Simulation summary

unimolecular rate theory on PBE0-D3(BJ) gives gaseous RhCl(PF3)2 (10 Pa partial pressure, N₂ buffer gas at 100 Pa) (remark: the same calculation in ωB97M-V missed its lab check on main-group rates; faster routes may be missing) a lg(k_upper / s⁻¹) at 100 °C, one-step unimolecular decomposition, sum over channels of -11.9, a lg(k_upper / s⁻¹) at 200 °C, one-step unimolecular decomposition, sum over channels of -5.1, a lg(k_upper / s⁻¹) at 300 °C, one-step unimolecular decomposition, sum over channels of -0.7 and a lg(k_upper / s⁻¹) at 400 °C, one-step unimolecular decomposition, sum over channels of 2.4.
unimolecular rate theory on r2SCAN-D4//PBE0-D3(BJ) gives gaseous Al(iPr-amd)Cl2 (10 Pa in 100 Pa of N2, iPr-amd: N,N'-diisopropylacetamidinate) (remark: the same calculation in ωB97M-V missed its lab check on main-group rates) a lg(k_upper / s⁻¹) at 400 °C, one-step unimolecular decomposition, sum over channels of -2.2.